DFT results

crystal & case & theory & remark & result \\
\hline
a 5-atom Cu cluster on hydroxylated α-Al2O3(0001), with 15.3 bridging OH per nm² & lowest heaped or upright form & r2SCAN+rVV10 & - & minimum Cu-Cu interatomic distance in the cluster 2.24 Å; nearest-neighbor distance to a surface O atom 1.94 Å; net Bader charge of the cluster 0.02 e; μ_spin(cluster), Hirshfeld 0.9 μ_B; cluster–support adhesion energy, E_adh (gas-phase cluster fixed in the adsorbed geometry as reference, positive for binding) 2.87 eV \\
Cu3/(OH + H)/Si(100)-(2×1) (one pair on each dimer, all OH on the same side of the row) & lowest in energy among the heaped or upright isomers & r2SCAN+rVV10 & an atom lies within the surface & minimum Cu-Cu interatomic distance in the cluster 2.28 Å; nearest-neighbor distance to a surface H atom 1.66 Å; net Bader charge of the cluster 0.16 e; μ_spin(cluster), Hirshfeld 0.0 μ_B; cluster–support adhesion energy, E_adh (gas-phase cluster fixed in the adsorbed geometry as reference, positive for binding) 3.98 eV \\
a 3-atom Cu cluster on bare TaC(100) & lowest flat-lying form & r2SCAN+rVV10 & - & minimum Cu-Cu interatomic distance in the cluster 2.36 Å; nearest-neighbor distance to a surface C atom 1.91 Å; net Bader charge of the cluster -0.12 e; μ_spin(cluster), Hirshfeld 0.0 μ_B; cluster–support adhesion energy, E_adh (gas-phase cluster fixed in the adsorbed geometry as reference, positive for binding) 6.16 eV \\
Cu_6 cluster on the clean TiN(100) surface & lowest in energy among the heaped or upright isomers & r2SCAN+rVV10 & - & minimum Cu-Cu interatomic distance in the cluster 2.34 Å; nearest-neighbor distance to a surface N atom 1.92 Å; net Bader charge of the cluster -0.32 e; μ_spin(cluster), Hirshfeld 0.0 μ_B; cluster–support adhesion energy, E_adh (gas-phase cluster fixed in the adsorbed geometry as reference, positive for binding) 6.43 eV \\
Cu ad-cluster of 3 atoms on Ru(0001) & energetically best arrangement flat on the substrate & r2SCAN+rVV10 & - & minimum Cu-Cu interatomic distance in the cluster 2.50 Å; nearest-neighbor distance to a surface Ru atom 2.51 Å; net Bader charge of the cluster 0.13 e; μ_spin(cluster), Hirshfeld 0.0 μ_B; cluster–support adhesion energy, E_adh (gas-phase cluster fixed in the adsorbed geometry as reference, positive for binding) 7.94 eV \\
4-atom Cu cluster on clean beta-phase Mo₂N(001) & energetically best arrangement flat on the substrate & DFT-PBEsol & - & minimum Cu-Cu interatomic distance in the cluster 2.48 Å; nearest-neighbor distance to a surface N atom 1.97 Å; net Bader charge of the cluster -0.74 e; μ_spin(cluster), Hirshfeld 0.0 μ_B; cluster–support adhesion energy, E_adh (gas-phase cluster fixed in the adsorbed geometry as reference, positive for binding) 10.58 eV \\
4-atom Cu cluster on bare hexagonal La2O3(0001) & lowest in energy among the heaped or upright isomers & r2SCAN+rVV10 & - & minimum Cu-Cu interatomic distance in the cluster 2.23 Å; nearest-neighbor distance to a surface O atom 1.87 Å; net Bader charge of the cluster -0.05 e; μ_spin(cluster), Hirshfeld 0.0 μ_B; cluster–support adhesion energy, E_adh (gas-phase cluster fixed in the adsorbed geometry as reference, positive for binding) 3.38 eV \\
cluster of 3 Cu atoms on α-cristobalite SiO₂(101) terminated by 2.4 OSi(CH3)3 and 2.4 OH groups per square nanometer & lowest in energy among the heaped or upright isomers & r2SCAN+rVV10 & may include a change of the surface itself; an atom lies within the surface & minimum Cu-Cu interatomic distance in the cluster 2.26 Å; nearest-neighbor distance to a surface H atom 1.92 Å; net Bader charge of the cluster 0.10 e; μ_spin(cluster), Hirshfeld 0.7 μ_B; cluster–support adhesion energy, E_adh (gas-phase cluster fixed in the adsorbed geometry as reference, positive for binding) 1.87 eV \\
Cu ad-cluster of 3 atoms on Ag(111) & energetically best arrangement flat on the substrate & r2SCAN+rVV10 & - & minimum Cu-Cu interatomic distance in the cluster 2.43 Å; nearest-neighbor distance to a surface Ag atom 2.55 Å; net Bader charge of the cluster 0.13 e; μ_spin(cluster), Hirshfeld 0.0 μ_B; cluster–support adhesion energy, E_adh (gas-phase cluster fixed in the adsorbed geometry as reference, positive for binding) 5.36 eV \\
cluster of 2 Cu atoms on the 2×1-reconstructed Ge(100) surface with one H adsorbed on each dimer atom & energetically best arrangement flat on the substrate & r2SCAN+rVV10 & - & minimum Cu-Cu interatomic distance in the cluster 2.29 Å; nearest-neighbor distance to a surface H atom 1.74 Å; net Bader charge of the cluster 0.03 e; μ_spin(cluster), Hirshfeld 0.0 μ_B; cluster–support adhesion energy, E_adh (gas-phase cluster fixed in the adsorbed geometry as reference, positive for binding) 2.63 eV \\
a 3-atom Cu cluster on Al(111) & lowest flat-lying form & r2SCAN+rVV10 & - & minimum Cu-Cu interatomic distance in the cluster 2.44 Å; nearest-neighbor distance to a surface Al atom 2.41 Å; μ_spin(cluster), Hirshfeld 0.0 μ_B; cluster–support adhesion energy, E_adh (gas-phase cluster fixed in the adsorbed geometry as reference, positive for binding) 6.77 eV \\
5-atom Cu cluster on bare distorted cubic TaN(100) & lowest in energy among the heaped or upright isomers & DFT-PBEsol & a soft, vacancy-free slab, unlike the real crystal & minimum Cu-Cu interatomic distance in the cluster 2.33 Å; nearest-neighbor distance to a surface N atom 1.93 Å; net Bader charge of the cluster -0.13 e; μ_spin(cluster), Hirshfeld 0.0 μ_B; cluster–support adhesion energy, E_adh (gas-phase cluster fixed in the adsorbed geometry as reference, positive for binding) 6.70 eV \\
Cu3/Cu(111) & energetically best arrangement flat on the substrate & r2SCAN+rVV10 & - & minimum Cu-Cu interatomic distance in the cluster 2.44 Å; nearest-neighbor distance to a surface Cu atom 2.39 Å; net Bader charge of the cluster 0.09 e; μ_spin(cluster), Hirshfeld 0.0 μ_B; cluster–support adhesion energy, E_adh (gas-phase cluster fixed in the adsorbed geometry as reference, positive for binding) 6.49 eV \\
a 4-atom Cu cluster on hydroxylated monoclinic HfO2(-111), with 2.3 terminal OH and 2.3 bridging OH per nm² & lowest flat-lying form & r2SCAN+rVV10 & - & minimum Cu-Cu interatomic distance in the cluster 2.30 Å; nearest-neighbor distance to a surface O atom 1.94 Å; net Bader charge of the cluster 0.22 e; μ_spin(cluster), Hirshfeld 0.0 μ_B; cluster–support adhesion energy, E_adh (gas-phase cluster fixed in the adsorbed geometry as reference, positive for binding) 4.84 eV \\
a 3-atom Cu cluster on bare TiC(100) & lowest flat-lying form & r2SCAN+rVV10 & - & minimum Cu-Cu interatomic distance in the cluster 2.35 Å; nearest-neighbor distance to a surface C atom 1.89 Å; net Bader charge of the cluster 0.23 e; μ_spin(cluster), Hirshfeld 0.0 μ_B; cluster–support adhesion energy, E_adh (gas-phase cluster fixed in the adsorbed geometry as reference, positive for binding) 5.81 eV \\
Cu_4 cluster on the clean W-terminated WC(0001) surface & energetically best arrangement flat on the substrate & r2SCAN+rVV10 & - & minimum Cu-Cu interatomic distance in the cluster 2.45 Å; nearest-neighbor distance to a surface W atom 2.43 Å; net Bader charge of the cluster -0.95 e; μ_spin(cluster), Hirshfeld 0.0 μ_B; cluster–support adhesion energy, E_adh (gas-phase cluster fixed in the adsorbed geometry as reference, positive for binding) 9.80 eV \\
cluster of 4 copper atoms on a (0001)-oriented 4H-SiC substrate passivated with one H per uppermost Si atom & energetically best arrangement flat on the substrate & r2SCAN+rVV10 & - & minimum Cu-Cu interatomic distance in the cluster 2.21 Å; nearest-neighbor distance to a surface H atom 1.55 Å; net Bader charge of the cluster -0.02 e; μ_spin(cluster), Hirshfeld 0.0 μ_B; cluster–support adhesion energy, E_adh (gas-phase cluster fixed in the adsorbed geometry as reference, positive for binding) 1.53 eV \\
a 4-atom Cu cluster on Si0.5Ge0.5(100)-(2×1), with one H on each dimer atom & lowest flat-lying form & r2SCAN+rVV10 & the flat form isn't level & minimum Cu-Cu interatomic distance in the cluster 2.30 Å; nearest-neighbor distance to a surface H atom 1.65 Å; net Bader charge of the cluster -0.13 e; μ_spin(cluster), Hirshfeld 0.0 μ_B; cluster–support adhesion energy, E_adh (gas-phase cluster fixed in the adsorbed geometry as reference, positive for binding) 4.72 eV \\
a 2-atom Cu cluster on bare RuAl(110) & lowest heaped or upright form & DFT-PBEsol & - & minimum Cu-Cu interatomic distance in the cluster 2.22 Å; nearest-neighbor distance to a surface Ru atom 2.42 Å; net Bader charge of the cluster -0.17 e; μ_spin(cluster), Hirshfeld 0.0 μ_B; cluster–support adhesion energy, E_adh (gas-phase cluster fixed in the adsorbed geometry as reference, positive for binding) 2.80 eV \\
Cu_5 cluster supported on a WS₂ monolayer & energetically best arrangement flat on the substrate & r2SCAN+rVV10 & the flat form isn't level & minimum Cu-Cu interatomic distance in the cluster 2.34 Å; nearest-neighbor distance to a surface S atom 2.21 Å; net Bader charge of the cluster 0.56 e; μ_spin(cluster), Hirshfeld 0.6 μ_B; cluster–support adhesion energy, E_adh (gas-phase cluster fixed in the adsorbed geometry as reference, positive for binding) 3.01 eV \\
Cu_3 cluster on the clean ZrN(100) surface & energetically best arrangement flat on the substrate & r2SCAN+rVV10 & - & minimum Cu-Cu interatomic distance in the cluster 2.35 Å; nearest-neighbor distance to a surface N atom 2.01 Å; net Bader charge of the cluster -0.82 e; μ_spin(cluster), Hirshfeld 0.0 μ_B; cluster–support adhesion energy, E_adh (gas-phase cluster fixed in the adsorbed geometry as reference, positive for binding) 5.45 eV \\
Cu_3 cluster on the clean m-ZrO₂(-111) surface & energetically best arrangement flat on the substrate & r2SCAN+rVV10 & - & minimum Cu-Cu interatomic distance in the cluster 2.29 Å; nearest-neighbor distance to a surface O atom 1.89 Å; net Bader charge of the cluster 0.17 e; μ_spin(cluster), Hirshfeld 0.6 μ_B; cluster–support adhesion energy, E_adh (gas-phase cluster fixed in the adsorbed geometry as reference, positive for binding) 3.52 eV \\
Cu_6 cluster supported on a WSe₂ monolayer & lowest in energy among the heaped or upright isomers & r2SCAN+rVV10 & - & minimum Cu-Cu interatomic distance in the cluster 2.33 Å; nearest-neighbor distance to a surface Se atom 2.39 Å; net Bader charge of the cluster 0.43 e; μ_spin(cluster), Hirshfeld 0.0 μ_B; cluster–support adhesion energy, E_adh (gas-phase cluster fixed in the adsorbed geometry as reference, positive for binding) 3.02 eV \\
Cu_5 cluster supported on a MoSe₂ monolayer & lowest in energy among the heaped or upright isomers & r2SCAN+rVV10 & - & minimum Cu-Cu interatomic distance in the cluster 2.25 Å; nearest-neighbor distance to a surface Se atom 2.25 Å; net Bader charge of the cluster 0.38 e; μ_spin(cluster), Hirshfeld 0.6 μ_B; cluster–support adhesion energy, E_adh (gas-phase cluster fixed in the adsorbed geometry as reference, positive for binding) 3.13 eV \\
Cu_3 cluster supported on a MoS₂ monolayer & energetically best arrangement flat on the substrate & r2SCAN+rVV10 & - & minimum Cu-Cu interatomic distance in the cluster 2.30 Å; nearest-neighbor distance to a surface S atom 2.17 Å; net Bader charge of the cluster 0.59 e; μ_spin(cluster), Hirshfeld 0.3 μ_B; cluster–support adhesion energy, E_adh (gas-phase cluster fixed in the adsorbed geometry as reference, positive for binding) 2.61 eV \\
Cu_2 on ML 1T-HfS₂ & energetically best arrangement flat on the substrate & r2SCAN+rVV10 & - & minimum Cu-Cu interatomic distance in the cluster 2.43 Å; nearest-neighbor distance to a surface S atom 2.16 Å; net Bader charge of the cluster 0.90 e; μ_spin(cluster), Hirshfeld 0.0 μ_B; cluster–support adhesion energy, E_adh (gas-phase cluster fixed in the adsorbed geometry as reference, positive for binding) 3.13 eV \\
5-atom Cu cluster on the β-Si₃N₄(10-10) surface terminated by 4.5 NH₂ and 4.5 NH per nm² & lowest in energy among the heaped or upright isomers & r2SCAN+rVV10 & - & minimum Cu-Cu interatomic distance in the cluster 2.26 Å; nearest-neighbor distance to a surface N atom 1.97 Å; net Bader charge of the cluster -0.11 e; μ_spin(cluster), Hirshfeld 0.8 μ_B; cluster–support adhesion energy, E_adh (gas-phase cluster fixed in the adsorbed geometry as reference, positive for binding) 3.64 eV \\
Cu ad-cluster of 5 atoms on W(110) & lowest in energy among the heaped or upright isomers & r2SCAN+rVV10 & - & minimum Cu-Cu interatomic distance in the cluster 2.33 Å; nearest-neighbor distance to a surface W atom 2.49 Å; net Bader charge of the cluster -0.84 e; μ_spin(cluster), Hirshfeld 0.0 μ_B; cluster–support adhesion energy, E_adh (gas-phase cluster fixed in the adsorbed geometry as reference, positive for binding) 11.21 eV \\
Cu_3 cluster on Mo(110) with a 1/2 ML (2×1) O overlayer in threefold hollows & energetically best arrangement flat on the substrate & r2SCAN+rVV10 & - & minimum Cu-Cu interatomic distance in the cluster 2.49 Å; nearest-neighbor distance to a surface Mo atom 2.47 Å; net Bader charge of the cluster -0.14 e; μ_spin(cluster), Hirshfeld 0.0 μ_B; cluster–support adhesion energy, E_adh (gas-phase cluster fixed in the adsorbed geometry as reference, positive for binding) 6.69 eV \\
Cu_2 cluster supported on a MoTe₂ monolayer & energetically best arrangement flat on the substrate & r2SCAN+rVV10 & - & minimum Cu-Cu interatomic distance in the cluster 2.31 Å; nearest-neighbor distance to a surface Te atom 2.51 Å; net Bader charge of the cluster 0.11 e; μ_spin(cluster), Hirshfeld 0.0 μ_B; cluster–support adhesion energy, E_adh (gas-phase cluster fixed in the adsorbed geometry as reference, positive for binding) 1.85 eV \\
a 2-atom Cu cluster on monolayer 1T-SnS2 & lowest heaped or upright form & r2SCAN+rVV10 & - & minimum Cu-Cu interatomic distance in the cluster 2.27 Å; nearest-neighbor distance to a surface S atom 2.35 Å; net Bader charge of the cluster 0.39 e; μ_spin(cluster), Hirshfeld 0.5 μ_B; cluster–support adhesion energy, E_adh (gas-phase cluster fixed in the adsorbed geometry as reference, positive for binding) 1.71 eV \\
Cu_2 cluster on the clean InP(110) surface & lowest in energy among the heaped or upright isomers & r2SCAN+rVV10 & - & minimum Cu-Cu interatomic distance in the cluster 2.31 Å; nearest-neighbor distance to a surface P atom 2.45 Å; net Bader charge of the cluster 0.16 e; μ_spin(cluster), Hirshfeld 0.0 μ_B; cluster–support adhesion energy, E_adh (gas-phase cluster fixed in the adsorbed geometry as reference, positive for binding) 3.27 eV \\